ωB97X-D3(BJ) run on reactant complex of the gas-phase protolysis Ti(N(CH3)2)3Cp + CH3OH → Ti(N(CH3)2)3(CH3O) + CpH, spin singlet finished: Ti-C internuclear distance for the bond broken in going from reactants to products = 2.36 Å, Ti–C Mayer BO (bond cleaved in the reaction) = 1.92, H-O internuclear distance for the bond broken in going from reactants to products = 0.98 Å, H–O Mayer BO (bond cleaved in the reaction) = 0.90, d(Ti–O) for the bond formed by the reaction = 3.75 Å, MBO of the Ti–O bond that forms in the reaction = 0.07